Simulation summary

a-In–Ga–Zn–O with cation ratio In:Ga:Zn = 2:1:3, O atom (bonded to 2 In and 2 Zn; 3.06 Å from the defect) at an O vacancy holding one H (charge -1; as H on metal; the missing O was bonded to 1 In, 2 Ga and 1 Zn; nearest metals Ga at 1.3 Å, In at 1.7 Å, Zn at 2.7 Å, Ga at 3.1 Å and Zn at 3.3 Å) | DFT-r2SCAN (remark: not checked against measurements; a learned potential made the glass; metals trap two of the electrons, and in HSE06 such forms are almost never as stable as charge +1; without the cell's charged background, about 0.2 eV higher per unit of positive charge; with the core hole its sign may differ) | initial-state chemical shift of the O 1s binding energy from its mean in the defect-free film -0.04 eV | initial-state oxygen 1s core-electron binding energy minus that of the same atom without the defect -0.12 eV
clean W(110), surface W atom (bonded to 10 W, and to N and C of the adsorbate; 0.1 Å above the adsorbate-free surface's top heavy atom; one of 2 alike) beside intact adsorbed 1,3-dimethylimidazol-2-ylidene, θ = 0.88 nm⁻² | r2SCAN on r2SCAN+rVV10 geometries | Bader charge on W in the ground state 0.38 e | Bader charge of W with the core hole (hole charge included) -0.19 e
bare Si(100), with buckled dimers (p(2×2)), Cl atom (bonded to Si of the surface) of reacted SiCl2 (split into ClSi (on Si) and Cl (on Si)), coverage 0.85 per nm² | r2SCAN+rVV10 (remark: other products may be lower) | Cl(adsorbate)-Si(surface) bond distance 2.08 Å | height above the topmost non-hydrogen atom of the adsorbate-free surface 1.6 Å
interstitial O in amorphous In-Ga oxide (In:Ga = 3:1), at a site where it rests at charge 0 as a peroxide ion, with O bonded to In at 2.13 Å, In at 2.32 Å, In at 2.38 Å, and O bonded to In at 2.14 Å, In at 2.15 Å, Fermi level at the conduction band minimum, against ½O2 | DFT-r2SCAN (remark: a learned potential made the glass; not checked against measurements, and a related check on crystals missed; one site in one model) | formation energy of the defect in the 0 charge state 1.11 eV
wurtzite GaN co-doped with Zn on 2.08% of cation sites and O on 2.08% of anion sites, stress-free, Ga47ZnN47O SQS supercell, one configuration, monodomain | DFT-PBEsol (remark: not checked against measurements) | 33 component of the piezoelectric stress tensor e 0.76 C/m² | 31 component of the piezoelectric stress tensor e -0.42 C/m² | 15 component of the piezoelectric stress tensor e -0.29 C/m² | effective e31 of a clamped film -0.61 C/m²
the gas-phase dissociative electron attachment e⁻ + OiPr → iPr + O⁻, parent molecule: isopropoxyl radical | PBE0-D3(BJ)//ωB97X-D3(BJ) (remark: not checked against measurements) | thermodynamic threshold energy at 0 K 2.52 eV
hydroxylated monoclinic HfO2(-111) with terminal and bridging OH densities of 2.3 and 2.3 nm⁻² respectively, band of the bend of OH bonded to two Hf (mixed with the rock of CH3 bonded to Si; the lower in wavenumber of 2 such; one mode per cell) at the reacting site after the step O-H* + SiMe3Cl → O-SiMe3* + HCl, simulation cell of 1.3 nm² | rev-vdW-DF2 (remark: such values missed their lab check in r2SCAN+rVV10; the product may have lower forms) | band position (harmonic approximation) 740 cm^-1
dangling bond on an N atom bonded to two Si and one Ga, near Si3N4/polar-GaN interfaces, depth 1.1 Å in a-Si3N4 from interface 1 with the Ga face (0001) of GaN | HISS (remark: one site in one model; the same calculation in HSE06 missed its lab check) | U_eff = E(q+1) + E(q−1) − 2E(q) at q = 0 0.35 eV
amorphous SiO2 with 4.1 F per nm², reaction Ru(tmm)(CO)3 → Ru(tmm)(CO)2* + CO (Ru(tmm)(CO)3 = tricarbonyl(trimethylenemethane)ruthenium), 1.45 nm² cell, gas at 10 Pa | transition-state theory on r2SCAN+rVV10 (remark: this method missed its lab check on sticking probabilities; a lower path may exist; one patch of a glass that a learned potential made; the slab has a lower form) | Arrhenius activation energy of the surface reaction starting from the adsorbed state at 250 °C 2.10 eV | log10 of the prefactor of the reaction from the adsorbed state in s⁻¹ at 250 °C 13.8 | lg(k/s⁻¹) for the reaction starting from the adsorbed state, 250 °C -6.4 | log10 of the reverse rate constant in s⁻¹ at 250 °C 9.2 | log10 of the reaction probability at 250 °C -18.0
W substituting for Al at the Σ5 (310)[001] symmetric tilt grain boundary in CsCl-type RhAl, substituting on the most compressed Al site, one solute atom per 0.84 nm² | DFT-r2SCAN (remark: not checked against measurements) | segregation energy E_seg (zero: solute substituting in bulk RhAl, negative: bound) -1.01 eV
HfO2:Sr (tetragonal P42/nmc, 6.25 cat.% Sr, compensating V_O at 3.12% of O sites, dopants sequentially filling adjacent cation planes ⊥ polar-phase c axis), Hf30Sr2O62 supercell, cell shape and volume relaxed to zero stress | r2SCAN+rVV10 (remark: the tetragonal cell is distorted, and is tetragonal only on average) | volume per cation 33.48 Å3
isolated Ge⁰–Cd⁰ atom pair, ΔE = E_pair − ΣE_atom, lowest electronic state identified | scalar-relativistic Hartree-Fock (remark: not checked against measurements) | interaction potential at an internuclear distance of 0.8 Å 448.2 eV | interaction potential at an internuclear distance of 0.9 Å 285.6 eV | interaction potential at an internuclear distance of 1 Å 178.5 eV | interaction potential at an internuclear distance of 1.1 Å 111.6 eV | interaction potential at an internuclear distance of 1.2 Å 70.89 eV | interaction potential at an internuclear distance of 1.3 Å 45.80 eV
(010)-oriented monoclinic HfO2 between two (001)-oriented TiN electrodes with O added at an areal density of 3.7 nm⁻², O atom (bonded to 1 Ti at 1.94 Å and 2 Hf at 2.02 to 2.29 Å; 5.2 Å from the defect's centre; 2.0 Å into the monoclinic HfO2(010) from the electrode's outer plane) at an O vacancy (4.3 Å into the monoclinic HfO2(010) from the electrode's outer plane) in a stack | PBEsol ΔSCF on r2SCAN geometries (remark: atoms' shifts narrowly missed their lab check; one small model of the interface; includes a wider rearrangement of the stack; the oxide's binding energies are probably too high) | O 1s core-electron binding energy (CEBE) from the Fermi level, with one-line calibration to experiment 530.36 eV
the reaction I2* → 2 I* on Al-terminated θ-CuAl2(001) | rev-vdW-DF2 (remark: this method missed its lab check; the path may rise further; only an estimate, as no saddle converged; a reactant or product has no intact minimum) | transition-state energy relative to the gas-phase reactant -1.68 eV
the fcc Cu(111) / CrB-type HfAl(001) junction, listed from the bottom up, matched at 19:6 surface cells, strained by up to 1.7%, each crystal's close-packed rows turned from the last one's by 10° | RPBE (remark: the same calculation in r2SCAN missed its lab check; an idealized interface) | W_ad (HfAl on Cu) 2.32 J m-2
vacant Al site on the Al-terminated (100) facet of ScAl (structure type CsCl), unreconstructed surface, lowest-energy termination | RPBE (remark: the same calculation in r2SCAN missed its lab check on pure metals' adatoms) | barrier height for migration 1.08 eV | Q (E_f + E_m) for the stoichiometric crystal at 300 °C 1.42 eV
SiF4 on clean MgO(100), molecularly adsorbed at 0.71 per nm² | HSE06-D3//r2SCAN+rVV10 (remark: not checked against measurements) | E_ad (negative values indicate attraction to the surface) -2.00 eV
rutile tin dioxide, As(Sn), charge state +1, free-carrier scattering neglected, defect concentration 1 × 10²⁰ cm⁻³, directionally averaged | PBEsol (partly with r2SCAN force constants) + T-matrix and Boltzmann transport (remark: the same calculation in r2SCAN missed its lab check on dopants that give free carriers; the defect's scattering is probably a little low) | κ_L (300 K, defect IFC perturbation only) 33.9 W/mK
gallium nitride in P6_3mc, No. 186, ordered alloy with Al substituting for 1 of 8 Ga atoms, wurtzite-type, uncharged Ga7AlN8 cell in space group P3m1, under pure shear stress along [-12-10] on (10-10), remaining stresses relaxed | DFT-r2SCAN | ΔV/V_0 at shear strain γ = 21% -1.4 % | ΔV/V_0 at shear strain γ = 24.5% -1.9 % | ΔV/V_0 at shear strain γ = 28% -2.8 % | ΔV/V_0 at shear strain γ = 31.5% -3.8 %
gaseous AlHCl, name: chlorohydridoaluminium | r2SCAN-D4//ωB97X-D3(BJ) (remark: not checked against measurements) | vertical ionization energy 8.42 eV | EA_vert 0.97 eV | EA (adiabatic) 1.39 eV | anion vertical electron detachment energy (VEDE) 1.73 eV
cyclic CH(O)CHCH2CH2CHCH adsorbed on the Ir(111) surface | optB88-vdW//rev-vdW-DF2 (remark: the same calculation in rev-vdW-DF2 missed its lab check) | ΔE_form with H2O, CH4 and H2 gases as the energy reference 5.04 eV
gaseous Mo(C2H4)(CO), name: carbonyl(ethylene)molybdenum | ωB97M-V//ωB97X-D3(BJ) (remark: a ground state's spin is unsure) | 2S+1 (ground state) 5
the gas-phase dissociative electron attachment e⁻ + PtI4 → PtI3⁻ + I | r2SCAN-D4//ωB97X-D3(BJ) (remark: not checked against measurements) | thermodynamic threshold energy at 0 K -2.18 eV
neutral loss of SH on electron ionization of gaseous Y(SH)2 (products: Y(SH)⁺ + SH + 2 e⁻) | PBE0-D3(BJ)//ωB97X-D3(BJ) (remark: not checked against measurements) | thermodynamic threshold energy at 0 K 9.94 eV
Ru(EtCp)(dmpd) adsorbed on Ru(0001) precovered with 0.6 dmpd per nm², 1.59 nm² cell, dmpd: 2,4-dimethylpentadienyl | RPBE//rev-vdW-DF2 (remark: the same calculation in rev-vdW-DF2 missed its lab check on clean surfaces; it binds differently on the clean surface) | ΔΔE_ads vs. clean surface (positive = weaker binding) 0.27 eV
V_O+NH near the interface of amorphous Al2O3 on amorphous InGaZnO4, in the amorphous Al2O3, 5.1 Å away from interface 1 | DFT-r2SCAN (remark: one site in one model; a nearby site is lower; a lower state of another sort isn't counted; a lower structure may be missing; not checked against measurements) | E_B vs. free NH radical, positive if bound, constant charge +2 2.20 eV | NH binding energy E_b (free-radical reference, E_F at the a-InGaZnO4 VBM, positive = bound) 2.20 eV | E_bind relative to a free NH radical (E_F = E_V + E_g/2 in amorphous InGaZnO4, positive if exothermic) 3.41 eV | energy gained on binding a free NH radical with the Fermi level at the bottom of the amorphous InGaZnO4 conduction band 4.92 eV
indium phosphide, Fe(In), total magnetic moment 5 μB for q = 0 and 4 μB for q = -1 | DD-r2SCAN (remark: this level is far from its measurements) | (0/-1) defect level above the top of the valence band 0.82 eV | (0/-1) defect level below the bottom of the conduction band 0.66 eV; vs measured: InP (F-43m): defect level above the valence band 0.7 eV (for Fe, single acceptor (0/-)), defect level below the conduction band 0.64 eV (for Fe, deep acceptor, substitutional on In site, approximate)
4H-SiC(0001), with one H on each top Si atom, after adsorbing 1.0 O per nm², removal of one surface atom as Si(g), cell area 0.98 nm² | RPBE//r2SCAN+rVV10 (remark: not checked against measurements; an upper bound; on the hexagonally stacked one of this polytype's two terraces) | lowest removal energy found among the sites, with any ligands supplied by the surface 10.74 eV
a-In–Ga–Zn–O with cation ratio In:Ga:Zn = 2:1:1, Ga atom (bonded to 4 O; to 5 O without the defect; 2.50 Å from the defect) at an O vacancy (charge +2; the missing O was bonded to 2 In and 2 Ga; nearest metals In at 2.2 Å, In at 2.5 Å, Ga at 2.5 Å, Ga at 2.6 Å and In at 3.0 Å) | DFT-r2SCAN (remark: such values missed their lab check; a learned potential made the glass; includes a lasting rearrangement of the glass; the sign means little, as η is near 1) | ⁷¹Ga quadrupolar coupling constant C_Q -17.5 MHz | EFG asymmetry parameter η 0.98
threefold-coordinated As with a dangling bond (bonded to one Al, one Ga and one In) near the interface of Al2O3 on As-terminated (001) In0.5Ga0.5As, 1.1 Å into the In0.5Ga0.5As from interface 1, the upper As-terminated (001) face of In0.5Ga0.5As against Al2O3, total charge 0, reaction: among the atoms of As• + HF, a step that breaks F-H and forms As-H | DFT-HSE06 (remark: one path at one site in one model; a more direct path may be much lower; not checked against measurements) | E_TS relative to neutral DB + HF(g) 0.33 eV
bare Cu(111), reaction Hf(NMe2)4 → Hf(NMe2)3* + NMe2* (Hf(NMe2)4 = tetrakis(dimethylamido)hafnium) at a full inhibitor layer of CF3COOH (bound by CF3COOH → C2O2F3* + ½ H2; 6.1 per nm²), 1.48 nm² cell | optB88-vdW//r2SCAN+rVV10 (remark: not checked against measurements; a lower path may exist; from a constrained structure, not a true saddle; the adsorbed precursor is ionized, so this holds only at about one per cell; the inhibitors move aside, over an unknown barrier) | activation barrier from the adsorbed state 4.88 eV
freestanding (101)-oriented ZrO2 thin film 4 cation layers thick, cut from the ferroelectric orthorhombic Pca2_1 phase, polar direction c, 37 Å² surface cell with 1 H⁺ attached to the negative face and 1 OH⁻ to the positive face | r2SCAN+rVV10 (remark: the same calculation in HSE06 missed its lab check; sensitive to the arrangement of H; the k-mesh can miss a band edge) | ionisation energy I from bulk E_v at the surface with positive bound charge 6.36 eV | ionization energy (IE) from the bulk VBM at the face with negative polarization charge 6.55 eV